Simulation summary

scalar-relativistic ωB97M-V run on neutral Cu atom interacting with a neutral Ag atom in vacuum, lowest electronic state found, classical scattering by the repulsive part of the potential, by centre-of-mass energy (remark: not checked against measurements) finished: momentum transfer cross-section σmt at a collision energy of 100 eV = 4.27 Å², momentum transfer cross-section σmt at a collision energy of 300 eV = 2.67 Å², momentum transfer cross-section σmt at a collision energy of 1000 eV = 1.45 Å², momentum transfer cross-section σmt at a collision energy of 3000 eV = 0.788 Å²
scalar-relativistic r²SCAN run on neutral Si atom interacting with a neutral Sn atom in vacuum, lowest electronic state found, classical scattering by the repulsive part of the potential, by centre-of-mass energy (remark: not checked against measurements; the basis may hold a barely bound electron too tightly) finished: momentum transfer cross-section σmt at a collision energy of 3000 eV = 0.584 Å²